DFT results

r2SCAN run on ZrAgZn11 (C2/m) finished: nearest-neighbour Zn–Zn distance = 2.51 angstrom, closest Ag–Zn contact distance = 2.58 angstrom, closest Zr–Zn contact distance = 3.05 angstrom
r2SCAN run on NbSbZr (Pnma) finished: closest Nb–Sb contact distance = 2.79 angstrom, closest Zr–Sb contact distance = 2.93 angstrom
r2SCAN+rVV10 run on HgS4SbTl2 (C2) finished: closest Sb–S contact distance = 2.46 angstrom, closest Hg–S contact distance = 2.54 angstrom, closest Tl–S contact distance = 2.87 angstrom
r2SCAN run on Hf2Ni2SnGe (Pm) finished: closest Hf–Ni contact distance = 2.48 angstrom, closest Ni–Ge contact distance = 2.50 angstrom, closest Ni–Sn contact distance = 2.57 angstrom
r2SCAN run on NaO6OsY2 (P2_1/c) finished: closest Os–O contact distance = 1.95 angstrom, closest Na–O contact distance = 2.22 angstrom, closest Y–O contact distance = 2.23 angstrom
r2SCAN run on InMgSn4 (P2_1/c) finished: closest Mg–Sn contact distance = 3.08 angstrom, closest In–Sn contact distance = 3.15 angstrom, nearest-neighbour Sn–Sn distance = 3.15 angstrom
r2SCAN run on O12RuTl2W3 (C2/m) finished: closest W–O contact distance = 1.87 angstrom, closest Ru–O contact distance = 1.95 angstrom, closest Tl–O contact distance = 2.88 angstrom
r2SCAN+rVV10 run on Zn(H2PO4)2·2H2O (P2_1/c) finished: closest H–O contact distance = 0.99 angstrom, closest P–O contact distance = 1.51 angstrom, closest Zn–O contact distance = 2.09 angstrom
r2SCAN+rVV10 run on Br8CsLi2Tc (P-1) finished: closest Tc–Br contact distance = 2.48 angstrom, closest Li–Br contact distance = 2.60 angstrom, closest Cs–Br contact distance = 3.50 angstrom
r2SCAN run on Y9Mg5Pt4 (P4/mmm) finished: closest Y–Pt contact distance = 2.82 angstrom, nearest-neighbour Mg–Mg distance = 3.17 angstrom, closest Y–Mg contact distance = 3.28 angstrom
r2SCAN run on RaSc2(SeO3)4 (P-1) finished: closest Se–O contact distance = 1.68 angstrom, closest Sc–O contact distance = 2.07 angstrom, closest Ra–O contact distance = 2.82 angstrom
r2SCAN+rVV10 run on K3PrTe6Tm2 (C2/m) finished: closest Tm–Te contact distance = 3.06 angstrom, closest Pr–Te contact distance = 3.18 angstrom, closest K–Te contact distance = 3.42 angstrom
r2SCAN run on Mg3Pd4Sn2 (P-3m1) finished: closest Mg–Pd contact distance = 2.73 angstrom, closest Pd–Sn contact distance = 2.78 angstrom
r2SCAN run on B2Mn6Si (Immm) finished: nearest-neighbour B–B distance = 1.80 angstrom, closest Mn–B contact distance = 2.07 angstrom, closest Mn–Si contact distance = 2.38 angstrom
r2SCAN run on ordered Mg0.5Zn2.5Pt (Immm) finished: closest Pt–Zn contact distance = 2.47 angstrom, closest Mg–Pt contact distance = 2.62 angstrom
r2SCAN run on Ca2Ga3GeIr4 (P-4m2) finished: closest Ir–Ga contact distance = 2.47 angstrom, closest Ir–Ge contact distance = 2.47 angstrom, closest Ca–Ir contact distance = 3.17 angstrom
r2SCAN run on In3MgPd (P2_1/c) finished: closest Mg–Pd contact distance = 2.80 angstrom, closest Pd–In contact distance = 2.83 angstrom
r2SCAN run on CaCe2N4Pu (Imma) finished: closest Ce–N contact distance = 2.43 angstrom, closest Pu–N contact distance = 2.49 angstrom, closest Ca–N contact distance = 2.57 angstrom
r2SCAN run on Cr2GdLiO8 (I-4m2) finished: closest Cr–O contact distance = 1.63 angstrom, closest Gd–O contact distance = 2.31 angstrom, closest Li–O contact distance = 2.32 angstrom
r2SCAN+rVV10 run on Al(NO3)(SeO4)·7H2O (P-1) finished: closest H–O contact distance = 0.97 angstrom, closest N–O contact distance = 1.25 angstrom, closest Se–O contact distance = 1.65 angstrom, closest Al–O contact distance = 1.86 angstrom
r2SCAN+rVV10 run on PSr3 (R-3m) finished: closest Sr–P contact distance = 3.00 angstrom, nearest-neighbour Sr–Sr distance = 4.04 angstrom
r2SCAN run on CHf4S5 (C2/m) finished: closest Hf–C contact distance = 2.31 angstrom, closest Hf–S contact distance = 2.49 angstrom
r2SCAN run on GeMg3Ni2 (Fd-3m) finished: closest Ni–Ge contact distance = 2.45 angstrom, closest Mg–Ni contact distance = 2.72 angstrom
r2SCAN+rVV10 run on Au3Bi2FrK2 (R-3m) finished: closest Au–Bi contact distance = 2.75 angstrom, nearest-neighbour K–K distance = 3.41 angstrom, closest Fr–Bi contact distance = 4.03 angstrom